Simulation summary

C4H12BKO12Sr [P1] / r²SCAN+rVV10 / mean K Bader volume 19.6 Å^3 / mean Sr Bader volume 16.4 Å^3 / mean H Bader volume 2.4 Å^3 / mean B Bader volume 1.2 Å^3 / mean C Bader volume 5.5 Å^3 / mean O Bader volume 16.1 Å^3
NaCu3TiS4 [P-43m] / r2SCAN meta-GGA / mean Na Bader volume 9.4 Å^3 / mean Cu Bader volume 15.1 Å^3 / mean Ti Bader volume 9.2 Å^3 / mean S Bader volume 28.3 Å^3
NaAgFeCl5 [C2/c] / r²SCAN+U+rVV10 / mean Na Bader volume 9.4 Å^3 / mean Ag Bader volume 23.2 Å^3 / mean Fe Bader volume 11.3 Å^3 / mean Cl Bader volume 32.4 Å^3
Sr2SnGe3 [Pnma] / r2SCAN meta-GGA / mean Sr Bader volume 20.5 Å^3 / mean Sn Bader volume 28.2 Å^3 / mean Ge Bader volume 31.5 Å^3
Ba5Sb3F [I4/mcm] / r²SCAN+rVV10 / mean Ba Bader volume 30.7 Å^3 / mean Sb Bader volume 56.7 Å^3 / mean F Bader volume 16.4 Å^3
YBi2O4I [P4/mmm] / r2SCAN meta-GGA / mean Y Bader volume 12.2 Å^3 / mean Bi Bader volume 20.4 Å^3 / mean O Bader volume 13.7 Å^3 / mean I Bader volume 40.1 Å^3
Cs2SnPoSe2 [C2/m] / r²SCAN+rVV10 / mean Cs Bader volume 41.1 Å^3 / mean Sn Bader volume 24.1 Å^3 / mean Po Bader volume 57.1 Å^3 / mean Se Bader volume 43.7 Å^3
Na2BiCrF8 [Cmmm] / r²SCAN+U / mean Na Bader volume 8.0 Å^3 / mean Bi Bader volume 18.4 Å^3 / mean Cr Bader volume 7.6 Å^3 / mean F Bader volume 16.2 Å^3
RuRhIn2 [P4/mmm] / r2SCAN meta-GGA / mean Ru Bader volume 18.0 Å^3 / mean Rh Bader volume 17.9 Å^3 / mean In Bader volume 14.8 Å^3
La2MnGe4 [Amm2] / r2SCAN meta-GGA / mean La Bader volume 22.8 Å^3 / mean Mn Bader volume 14.1 Å^3 / mean Ge Bader volume 25.2 Å^3
Rb2Ge4O7 [P-3m1] / r2SCAN meta-GGA / mean Rb Bader volume 24.2 Å^3 / mean Ge Bader volume 15.4 Å^3 / mean O Bader volume 16.2 Å^3
Na3Li3Ti2F12 [P-1] / r²SCAN+U / mean Na Bader volume 8.2 Å^3 / mean Li Bader volume 2.9 Å^3 / mean Ti Bader volume 8.0 Å^3 / mean F Bader volume 15.7 Å^3
RbSrTaSe4 [P21/m] / r²SCAN+rVV10 / mean Rb Bader volume 29.0 Å^3 / mean Sr Bader volume 20.0 Å^3 / mean Ta Bader volume 15.8 Å^3 / mean Se Bader volume 40.3 Å^3
BaTa2O3(PO4)2 [R-3m] / r2SCAN meta-GGA / mean Ba Bader volume 25.1 Å^3 / mean Ta Bader volume 9.0 Å^3 / mean P Bader volume 2.8 Å^3 / mean O Bader volume 16.3 Å^3
CaIn3Bi4 [C2/m] / r²SCAN+rVV10 / mean Ca Bader volume 15.5 Å^3 / mean In Bader volume 27.1 Å^3 / mean Bi Bader volume 34.3 Å^3
YMg2Pd4Sn [R-3m] / r2SCAN meta-GGA / mean Y Bader volume 14.1 Å^3 / mean Mg Bader volume 5.9 Å^3 / mean Pd Bader volume 24.1 Å^3 / mean Sn Bader volume 19.4 Å^3
K2Mn3(HPO3)4 [R-3m] / r²SCAN+U / mean K Bader volume 18.5 Å^3 / mean Mn Bader volume 10.1 Å^3 / mean H Bader volume 8.1 Å^3 / mean P Bader volume 3.6 Å^3 / mean O Bader volume 15.6 Å^3
Zr3Ta2Ge3 [P63/mcm] / r2SCAN meta-GGA / mean Zr Bader volume 16.7 Å^3 / mean Ta Bader volume 16.5 Å^3 / mean Ge Bader volume 21.5 Å^3
Cs3Er3US8 [R-3m] / r²SCAN+rVV10 / mean Cs Bader volume 36.1 Å^3 / mean Er Bader volume 14.9 Å^3 / mean U Bader volume 19.5 Å^3 / mean S Bader volume 32.3 Å^3
Ti4CrGe3 [I4/mcm] / r2SCAN meta-GGA / mean Ti Bader volume 11.5 Å^3 / mean Cr Bader volume 13.1 Å^3 / mean Ge Bader volume 21.3 Å^3
Po2Se3S [C2/m] / r²SCAN+rVV10 / mean Po Bader volume 22.9 Å^3 / mean Se Bader volume 32.6 Å^3 / mean S Bader volume 30.6 Å^3
LaCuAgZn3 [P-6m2] / r2SCAN meta-GGA / mean La Bader volume 22.6 Å^3 / mean Cu Bader volume 15.7 Å^3 / mean Ag Bader volume 19.5 Å^3 / mean Zn Bader volume 16.8 Å^3
half-Heusler HfIrBi / r2SCAN meta-GGA / mean Hf Bader volume 15.1 Å^3 / mean Ir Bader volume 25.8 Å^3 / mean Bi Bader volume 25.2 Å^3
BiInSnO6 [P42nm] / r2SCAN meta-GGA / mean Bi Bader volume 12.6 Å^3 / mean In Bader volume 11.5 Å^3 / mean Sn Bader volume 10.1 Å^3 / mean O Bader volume 13.7 Å^3